First-principles data

formula, symmetry, system, method, remark, result, measured
Zr₅Ru, "P4/mmm, no. 123", "neutral zirconium vacancy (V(Zr)) (site 2 of 3), simulation box of 24 atoms", DFT-r2SCAN, -, mean outward shift of the defect site's first shell of neighbours 0.012 Å; largest shift of a host atom 0.271 Å, -
AgH₃NBr(0 1 0), "P2₁/m, no. 11", film 11.8 angstroms in thickness, DFT-r2SCAN, -, ionization energy 5.38 eV, -
AlSb(1 1 0), "P4₂/mnm, no. 136", film 13.3 angstroms in thickness, HISS+SOC, -, calculated band gap 1.38 eV, bulk AlSb (F-43m): band gap = 1.58 eV (indirect)
Rb₂LiAlF₆(112̄0), "P3̄m1, no. 164", film 11.7 angstroms in thickness, DFT-r2SCAN, -, ionization energy 7.64 eV, -
VPt₃S₄Se₄, -, sheet, DFT-HSE06, doubtful, electron affinity 5.08 eV, -
MgCd2Zn3Se6, Cm, "Sb substituting for Cd (site 2 of 2), 1 in 6", DFT-HSE06, "doubtful: a missing or small moment may come from starting with too little spin, or none", calculated widest gap near the Fermi level 1.356 eV; calculated gap between filled and empty levels 0.000 eV, -
Au₅AgSi, "P4/mmm, no. 123", "neutral silver self-interstitial (Agᵢ), 28-atom supercell, elemental reference states", TM, doubtful: it includes the strain energy of another functional's geometry, defect formation energy 0.29 eV, -
Ni₅SnAs₂, -, "(001) film, thickness: approx. 11 Å, indexing: ordered cell, substitution: Bi for outermost As", AM05, -, work function 3.94 eV, -
beta-Nb₂C, -, -, optB88-vdW, -, density of states within about 0.4 eV of the Fermi level 0.502 states/eV per atom, -
Rb₃FeO₃, "C2/m, no. 12", "iron-site tin (Sn(Fe)), 1 out of 6", DFT-r2SCAN, -, substitution energy 0.92 eV, -
AgGaTe2, R3m, "(11-20) surface, 4.4 Å film", DFT-HSE06, -, calculated smallest direct gap 2.700 eV, "bulk AgGaTe2 (chalcopyrite, I-42d): band gap = 1.32 eV (298 K, direct)"
TiGeTe₄, "Cmc2₁, no. 36", -, HSE06+D3(BJ), -, mean electron mass 0.41 m_e, -
Ta₂NbWSe₈, "Pmm2, no. 25", -, DFT-r2SCAN, -, density of states within about 0.4 eV of the Fermi level 0.528 states/eV per atom, -
YRhH₆, "R3̄m, no. 166", "yttrium-site lanthanum (La(Y)), 1 out of 8", DFT-PBEsol, -, substitution energy -0.38 eV, -
Cr₃GaN, "R3̄m, no. 166", "gallium-site cadmium (Cd(Ga)), 1 out of 7", mBEEF, doubtful: it includes the strain energy of another functional's geometry, substitution energy 1.50 eV, -
Ti₄VPd₃(1 1 0), "P4/mmm, no. 123", film 6.1 angstroms in thickness, DFT (LDA), doubtful: it includes the strain energy of another functional's geometry, surface energy 2.29 J/m2, -